Crystal  Space group  System  Functional  Remark  Result
the reaction Cu(P(CH3)3)(acac)* + O* → Cu(CH3C(O)CHC(CH2)O)(P(CH3)3)* + OH* on Cu(111)  -  acac: acetylacetonate  rev-vdW-DF2  -  length of the breaking C-H bond in the transition state 1.42 Å; H-O bond length in the transition state (forming bond) 1.20 Å; magnitude of the imaginary vibrational wavenumber at the saddle point, slab kept rigid 1107 cm⁻¹; total net Bader charge of the adsorbed species in the TS geometry -0.97 e; ΔZPE‡ (forward) -0.14 eV
magnesium monoxide (MgO)  -  hydrogen interstitial complexed with boron substituting for magnesium (H_{i}–B_{Mg}), charge +2, Cs symmetry, atom: the defect's H, with 1 O as neighbours  r2SCAN  -  largest eigenvalue of the on-site force-constant matrix (all other atoms held fixed) 44.1 eV/Å²; middle eigenvalue of the on-site force-constant matrix with all other atoms held fixed 3.10 eV/Å²; self-force constant along the softest principal axis with the rest of the lattice frozen 1.73 eV/Å²; ΔZPE (H − D, harmonic approximation) 89 meV
amorphous HfO2 with 6.7 OH per nm²  -  C atom (bonded to H and 2 C; one of 4 alike) of intact adsorbed benzotriazole, coverage 0.84 per nm²  r2SCAN ΔSCF on r2SCAN+rVV10 geometries  not checked against measurements; one small patch, and a learned potential made the glass  core-level C 1s binding-energy shift (relative to C bonded to H and 2 C in gaseous benzotriazole, 1.38 and 1.40 Å from its heavy neighbours) -0.73 eV; initial-state part of the C 1s shift (relative to C bonded to H and 2 C in gaseous benzotriazole, 1.38 and 1.40 Å from its heavy neighbours) 0.46 eV; final-state (screening) part of the C 1s shift (relative to C bonded to H and 2 C in gaseous benzotriazole, 1.38 and 1.40 Å from its heavy neighbours) -1.19 eV
a free-standing (001) film of 8 cation layers cut from θ (C2/m) Al2O3  -  indexed on a 11.8 × 2.9 × 5.6 Å cell, bare  r2SCAN+rVV10  not checked against measurements  distance between cation planes 1 and 2, counting inward from the surface (average of top and bottom faces) 2.632 Å; distance between cation planes 2 and 3, counting inward from the surface (average of top and bottom faces) 2.891 Å; distance between cation planes 3 and 4, counting inward from the surface (average of top and bottom faces) 2.602 Å; distance between cation planes 4 and 5, counting inward from the surface (average of top and bottom faces) 2.838 Å
gaseous Ta(NtBu)  -  name: (tert-butylimido)tantalum  r2SCAN-D4//ωB97X-D3(BJ)  not checked against measurements  vertical IP 6.60 eV; electron affinity (vertical) 0.52 eV; EA (adiabatic) 0.63 eV; E(neutral) − E(anion) at the anion's equilibrium geometry 0.63 eV
inward migration of hydrogen at the Al/Rh-terminated (110) surface of RhAl  -  H coverage 10.6 nm⁻² (8 per cell), least strongly bound atom, lowest-energy adsorption site → lowest-energy subsurface site (depth ≤ 2.15 Å), others stay on the surface  rev-vdW-DF2  not checked against measurements; rough, as the saddle is mainly a motion of other atoms  ΔE_ZPE (transition state minus initial state) -0.02 eV; attempt frequency at 300 °C 6.6e+12 s⁻¹
anatase TiO2  I41/amd  vacancy of O next to a vacancy of Ti, charge -2  r2SCAN  such values missed their lab check; HSE06 may give another structure  initial-state O 1s core-level binding energy shift relative to the pristine crystal, averaged over 2 atoms at 3.4 Å from the defect center (lower value of 2 inequivalent site types at that distance) -0.08 eV; O 1s BE(defective) − BE(pristine), initial state only, single atom, higher-valued of 2 kinds of site at 3.4 Å from the defect centre -0.03 eV; initial-state O 1s core-level binding energy shift relative to the pristine crystal for an atom 3.6 Å from the defect center -0.08 eV
SiMe3(NMe2) adsorbed on amorphous Si3N4 with 4.3 NH2 and 4.3 NH per nm²  -  molecularly adsorbed at 0.86 per nm²  CCSD(T)-corrected RPA+rSE//r2SCAN+rVV10  not checked against measurements; the cluster correction is less sure than usual; one small patch, and a learned potential made the glass; the surface is metastable, as it has a lower form  adsorbate binding energy E_b (more negative = stronger binding) -0.60 eV
one Ru atom filling a single Co vacancy 0.7 Å beneath the Si-terminated (111) facet of CoSi2  -  -  RPBE on rescaled rev-vdW-DF2 geometries  the same calculation in rev-vdW-DF2 missed its lab check on pure metals; the thin clean slab is slightly more stable with its upper planes slid  Ru_Co defect formation energy (μ_Ru from solid Ru, μ_Co from ferromagnetic bulk Co) 0.36 eV
3C-carborundum  #216  strontium substituting for carbon (SrC), each chemical potential set to the energy per atom of the pure element  rev-vdW-DF2 with HSE06 band edges  not converged with the cell's size; not checked against measurements  formation energy with the Fermi level at midgap 9.74 eV; favoured charge state with the Fermi energy at the middle of the band gap 2 e
moly disilicide (MoSi2)  #139  vacancy-mediated migration of titanium, Mo sublattice, paired with V_Mo, rich limits at the elemental references or the onset of spontaneous vacancy formation, other compounds not considered  optB86b-vdW on r2SCAN geometries  the same calculation in r2SCAN missed its lab check; may not be converged with the cell's size; a structure wasn't relaxed in its final electronic state; an upper bound; diffusion in real samples may be far faster  Q with thermal equilibrium vacancies (Mo-rich limit) 9.39 eV; Q with thermal equilibrium vacancies (Si-rich limit) 8.01 eV
reaction TiF3Cl(g) + e⁻ → TiF2Cl⁺(g) + F(g) + 2e⁻  -  -  r2SCAN-D4//ωB97X-D3(BJ)  not checked against measurements  minimum energy thermochemically required for the reaction at 0 K 14.83 eV
rutile-phase TiO2 containing 2 Al in place of Ti and 1 vacant O site per 8 formula units  -  lowest-energy configuration found, (001) film under +1% biaxial strain, space group Cm, ideal rutile axes with a ≤ b  PBEsol  the same calculation in PBEsol on the r2SCAN+rVV10 structure missed its lab check  electronic dielectric constant along a 5.41; clamped-ion permittivity along the b axis 5.41; ε_∞ along c 6.43
columbium (Nb)  #229  diffusion of interstitial ruthenium  PBEsol on r2SCAN geometries  not checked against measurements  solution energy at the highest saddle point, relative to bulk Ru 2.88 eV
GeH⁻ + O dissociation channel of electron attachment to an isolated Ge(O)H molecule  -  -  ωB97M-V//ωB97X-D3(BJ)  not checked against measurements  minimum energy thermochemically required for the reaction at 0 K 3.36 eV
Si(110), with one H on each top Si atom  -  recoil ejection of SiH from the surface, kick along the outward normal to the group SiH as a whole, which has 3 Si-Si bonds to the surface and whose Si lies 1.22 Å below the highest atom, 1.25 nm² cell at 0 K, one trajectory after a recoil of 10.53 eV  r2SCAN molecular dynamics  -  SiH center-of-mass kinetic energy along the surface normal at 76.14 fs 0.83 eV; SiH center-of-mass kinetic energy along the surface normal at 98.74 fs 0.54 eV
the gas-phase protolysis Al(CH3)3 + HCl → Al(CH3)2Cl + CH4  -  -  transition-state theory with Eckart tunneling on r2SCAN-D4//ωB97X-D3(BJ)  the same calculation in ωB97M-V missed its lab check on rates; overstated, as the saddle lies below the reactants  decadic logarithm of the reaction rate constant in cm³ per molecule per second at 100 °C in the high-pressure limit -10.5; decadic logarithm of the reaction rate constant in cm³ per molecule per second at 200 °C in the high-pressure limit -10.9; decadic logarithm of the reaction rate constant in cm³ per molecule per second at 300 °C in the high-pressure limit -11.2; decadic logarithm of the reaction rate constant in cm³ per molecule per second at 400 °C in the high-pressure limit -11.4
Ti-substituted Pca2₁ ZrO2, 6.25% of cation sites  -  (001) film, -1% biaxial strain, Zr30Ti2O64 SQS cell, homogeneous polarization switching via Pbcm with O crossing the cation planes  r2SCAN+rVV10  -  V/N_cation at the transition state 32.59 Å³; calculated band gap (at the transition state) 3.56 eV
amorphous form of InGaZnO4  -  O atom (bonded to 1 In, 2 Ga and 1 Zn; 3.14 Å from the defect) at an O vacancy holding one H (charge +1; as H on metal; the missing O was bonded to 1 In, 1 Ga and 2 Zn; nearest metals Ga at 2.0 Å, Zn at 2.2 Å, Zn at 2.4 Å, In at 3.0 Å and Ga at 3.1 Å)  r2SCAN  not checked against measurements; a learned potential made the glass; without the cell's charged background, about 0.2 eV higher per unit of positive charge; with the core hole its sign may differ  O 1s binding energy shift without final-state effects, relative to the O average in the defect-free film 0.65 eV; O 1s binding energy shift without final-state effects, relative to the same atom in the absence of the defect 0.12 eV
amorphous SiO2 with 4.1 OH per nm²  -  reaction O-H* + Al(iBu)3 → O-Al(iBu)2* + isobutane (Al(iBu)3 = triisobutylaluminium), 1.45 nm² cell, gas at 10 Pa  transition-state theory on ωB97M-V//r2SCAN+rVV10  r2SCAN+rVV10 missed its lab check on sticking probabilities; one patch of a glass that a learned potential made; the reference surface relaxed to a lower form; the slab has a lower form  log10 of the reverse rate constant in s⁻¹ at 250 °C -6.3; log10 of the reaction probability at 250 °C 0.0
the reaction Rh(C2H4)2(acac)(g) + 43/4 O2(g) → Rh(s) + 7 CO2(g) + 2 CO(g) + 15/2 H2O(g)  -  acac: acetylacetonate  CCSD(T) with measured sublimation enthalpies  -  298 K reaction enthalpy -47.47 eV
SiMe3Cl adsorbed on hydroxylated β-Ga2O3(010), with 5.8 terminal OH and 5.8 bridging OH per nm²  -  coverage 0.73 per nm², intact  rev-vdW-DF2//r2SCAN+rVV10  not checked against measurements; at best metastable, as a reacted form is lower in r2SCAN+rVV10  adsorbate binding energy E_b (more negative = stronger binding) -0.56 eV
clean (110) surface of molybdenum  -  reaction Mo(PhEt)2 → C16H19Mo* + H* (by C-H scission; Mo(PhEt)2 = bis(ethylbenzene)molybdenum), 1.12 nm² periodic slab model  RPBE//r2SCAN+rVV10  not checked against measurements; a structure isn't fully relaxed  energy of the adsorbed products relative to the separated reactants, with surface annealing -1.19 eV
amorphous form of In2O3  -  O atom (bonded to 4 In; 3.05 Å from the defect) at interstitial H (charge -1; as a hydroxyl; nearest metals In at 2.6 Å, In at 2.6 Å, In at 2.8 Å, In at 2.9 Å and In at 3.0 Å)  r2SCAN  such values missed their lab check; a learned potential made the glass; it may ionize in a larger cell; metals trap two of the electrons, and in HSE06 such forms are almost never as stable as charge +1; includes a lasting rearrangement of the glass  oxygen-17 quadrupolar coupling C_Q -1.02 MHz; asymmetry parameter of the nuclear quadrupole interaction 0.77